Calculated properties

When Mn3Cr5 (Im-3m, #229) is calculated with r2SCAN, the density of states within about 0.2 eV of the Fermi level is 1.304 states/eV per atom. We ran N12 on Hf2Ti2BiSb (I4mm, #107) and found that its density of states within about 0.2 eV of the Fermi level is 0.598 states/eV per atom. We ran LDA on HfCo4Al5 (P4/mmm, #123) and found that its density of states within about 0.2 eV of the Fermi level is 0.432 states/eV per atom. When USi3 (Pm-3m) (+0.5% biaxial strain in the (001) plane) is calculated with LDA+SOC, the density of states within about 0.2 eV of the Fermi level is 0.883 states/eV per atom, the mean Fermi velocity is 3.698 10⁵ m/s, the energy relative to the unstrained cell is 0.717 meV/atom and the mean in-plane stress, positive in tension is 1.431 GPa. When MgTaO3 (Cmcm) is calculated with HSE06, the density of states within about 0.2 eV of the Fermi level is 0.092 states/eV per atom. We ran PBEsol+U on TiFeO3 (R-3m, #166) (fixed TiRuO3 cell) and found that its density of states within about 0.2 eV of the Fermi level is 1.090 states/eV per atom, its spin polarisation near the Fermi level is 13.83 % and its largest spin moment on one atom is 3.914 μB. Experimentally, unstrained TiFeO3 (ilmenite, R-3) has an ordered moment of 4 μB (for Fe). We ran vdW-DF3-opt2 on LaPtAlGe (Cmcm) and found that its density of states within about 0.2 eV of the Fermi level is 0.630 states/eV per atom. We ran OFR2 on WC-type TaC (P-6m2) and found that its density of states within about 0.2 eV of the Fermi level is 0.838 states/eV per atom and its mean Fermi velocity is 3.651 10⁵ m/s. When Mg2Ga (C2/m) is calculated with r2SCAN+rVV10, the density of states within about 0.2 eV of the Fermi level is 0.321 states/eV per atom. We ran LDA on Cr3Cu (Cmmm, #65) and found that its density of states within about 0.2 eV of the Fermi level is 0.838 states/eV per atom and its mean Fermi velocity is 3.691 10⁵ m/s. We ran WC on ordered Mg1.5Zn0.5Pd (Cmmm, #65) (fixed Mg3Au2Zn cell) and found that its density of states within about 0.2 eV of the Fermi level is 0.318 states/eV per atom. We ran WC on YGa3 (Pm-3m, #221) (fixed YPt3 cell) and found that its density of states within about 0.2 eV of the Fermi level is 0.368 states/eV per atom and its mean Fermi velocity is 8.111 10⁵ m/s.